{"formula": "Au₃IrAgPt", "sg": "P4mm", "xc": "GGA-PBE", "remark": "doubtful: it includes the strain energy of another functional's geometry", "energy of mixing from PtAg2Au3 and PtIr2Au3 in the P4mm structure [meV/atom]": 72.85}